gas-phase ion-pair formation e⁻ + MgCp(SiH3) → Mg(SiH3)⁺ + Cp⁻ + e⁻ by ωB97M-V//ωB97X-D3(BJ) (remark: not checked against measurements) => thermochemical threshold energy at 0 K 8.25 eV
gas-phase dissociative ionization e⁻ + NiCp(OH) → NiCp⁺ + OH + 2 e⁻ by CCSD(T)//ωB97X-D3(BJ) (remark: not checked against measurements) => thermochemical threshold energy at 0 K 11.03 eV